Simulation summary

Within r²SCAN, Sr2TaWO6 (I4/m) is found to have a D_calc of 8.14 g cm⁻³, a ΔE vs. competing phases of 146 meV atom⁻¹ and an atomisation energy per atom of 6.53 eV per atom.
Within r²SCAN, Be2GeON2 (I-4m2) is found to have a D_calc of 4.42 g cm⁻³, a ΔE vs. competing phases of 50 meV atom⁻¹ and an atomisation energy per atom of 5.44 eV per atom.
Ti5CuSn2 (I4/mcm) was studied in GGA-PBEsol, where its D_calc equals 6.60 g cm⁻³, its ΔE vs. competing phases equals 44 meV atom⁻¹ and its density of states at the Fermi level equals 1.34 per eV per atom.
Within r²SCAN, CaPtGa2O5 (P2_1/m) is found to have a D_calc of 7.08 g cm⁻³, a ΔE vs. competing phases of 147 meV atom⁻¹ and an atomisation energy per atom of 4.96 eV per atom.
tetragonal Nb5Ge3 (spin-restricted) was studied in r²SCAN, where its D_calc equals 8.50 g cm⁻³, its atomisation energy per atom equals 6.02 eV per atom and its density of states at the Fermi level equals 0.449 per eV per atom. In the lab, Nb5Ge3 (W5Si3 type, I4/mcm) shows a density of 8.55 g/cm³ (X-ray density).
Ag4Se (I4/m) was studied in r2SCAN+rVV10, where its D_calc equals 9.45 g cm⁻³, its ΔE vs. competing phases equals 69 meV atom⁻¹, its atomisation energy per atom equals 3.08 eV per atom and its density of states at the Fermi level equals 0.13 per eV per atom.
VMoF8 (P-1) was studied in r2SCAN+U+rVV10, where its D_calc equals 3.95 g cm⁻³ and its ΔE vs. competing phases equals 38 meV atom⁻¹.
Within r2SCAN+rVV10, Hf2MoO7 (R3m) is found to have a D_calc of 6.07 g cm⁻³, a ΔE vs. competing phases of 211 meV atom⁻¹ and an atomisation energy per atom of 6.88 eV per atom.
Within r²SCAN, ScNb3Fe3CoAl16 (P4mm) is found to have a D_calc of 4.58 g cm⁻³, a ΔE vs. competing phases of 75 meV atom⁻¹, an atomisation energy per atom of 4.52 eV per atom and a density of states at the Fermi level of 0.37 per eV per atom.
Within r2SCAN+rVV10, La2Yb2Te5 (Cmcm) is found to have a D_calc of 6.81 g cm⁻³, a ΔE vs. competing phases of 46 meV atom⁻¹, an atomisation energy per atom of 4.65 eV per atom and a density of states at the Fermi level of 0.55 per eV per atom.
Within r2SCAN+rVV10, WSi2O7 (P4_2/mmc) is found to have a D_calc of 3.64 g cm⁻³, a ΔE vs. competing phases of 239 meV atom⁻¹ and an atomisation energy per atom of 6.32 eV per atom.
Within r²SCAN, V3MnO (Pm-3m) (spin-restricted) is found to have a D_calc of 6.53 g cm⁻³, an atomisation energy per atom of 4.59 eV per atom and a density of states at the Fermi level of 1.483 per eV per atom.